Simulation summary

Q: What does r2SCAN meta-GGA give for Hf2Zr2MoC5 (hafnium zirconium molybdenum carbide) in R3m, No. 160?
A: The unit cell dimension a is 3.257 Å and the cell parameter along the c axis is 39.86 Å.

Q: What does DFT (PBEsol) give for the (100) surface of KCeSe4 (potassium cerium selenide) in P4/nbm, No. 125 (12.5 Å film)?
A: The E_surf is 0.6 J/m^2.

Task: estimate the r2SCAN meta-GGA result for Lu substituting for Y (15-fold site) in Y5Sb3 in P63/mcm (1 in 20).
Answer: unit cell dimension a 8.970 Å, cell parameter along the c axis 6.328 Å, average distance from the dopant site to its 15 nearest neighbors 3.623 Å and volume change per atom -0.416 %

Task: estimate the DFT-LDA result for the (101) surface of Ti5Te4 (titanium telluride) in I4/m, No. 87 (3.4 Å film).
Answer: WF 4.5 eV

Q: What does DFT-LDA give for P at the As position (site 4 of 4) in Zr7As4 (zirconium arsenide) in P-1, No. 2 (1 in 16)?
A: The density of states within about 0.4 eV of the Fermi energy is 0.717 states/eV per atom.

Q: What does DFT (PBEsol) give for neutral antisite vanadium on the Zr sublattice in ordered Hf0.5Zr0.5V2 in F-43m, No. 216 (24-atom cell, from the pure elements)?
A: The E_f is 0.4 eV.

Q: What does r2SCAN+SOC give for the (001) surface of Ru5Pt4 in I4/mmm (7.6 Å film) (remark: doubtful: it includes the strain energy of another functional's geometry)?
A: The E_surf is 2.8 J/m^2.

Q: What does SevenNet-0+D3(BJ) (machine-learned potential) give for a sheet of ZrS2Br2 in C2/m, No. 12 (2 layers)?
A: The cleaving energy is 0.3 J/m^2.

Q: What does HSE06 hybrid DFT give for neutral H at an interstitial site in Cd5ZnTe6 (cadmium zinc telluride) in Pm, No. 6 (24-atom cell, from the pure elements) (remark: doubtful: it includes the strain energy of another functional's geometry)?
A: The E_f is 2.1 eV.

Task: estimate the HSE06 hybrid DFT result for the (10-10) surface of MgSc2B6 in P6/mmm (9.3 Å film).
Answer: density of states within about 0.2 eV of the Fermi energy 0.189 states/eV per atom

Task: estimate the r2SCAN meta-GGA result for Ni2PtAg5 in Cmmm.
Answer: enthalpy of formation 0.2 eV atom⁻¹

Q: What does HSE06 hybrid DFT give for a neutral Ge vacancy in lithium zinc orthogermanate in Pmn21, No. 31 (32-atom cell) (remark: doubtful)?
A: The calculated largest spacing between adjacent energy levels near the Fermi level is 2.538 eV.

Q: What does MS-B86bl give for the (100) surface of CoPtCu2 intermetallic in I4/mmm, No. 139 (7.3 Å film)?
A: The WF is 4.6 eV.

Task: estimate the AM05 result for Pb at the Tl position in Na2AgTlCl6 (sodium silver thallium chloride) in R3, No. 146 (1 in 4).
Answer: calculated largest spacing between adjacent energy levels near the Fermi level 2.155 eV and calculated energy separation between the highest filled and lowest empty states 0.000 eV

Q: What does r2SCAN meta-GGA give for KLaGeSe4 in P21, No. 4?
A: The unit cell dimension a is 6.964 Å, the cell parameter along the b axis is 7.117 Å and the cell parameter along the c axis is 9.048 Å.

Q: What does SCAN give for In2AlGa2As4Bi in C2221, No. 20?
A: The calculated E_gap is 0.0 eV.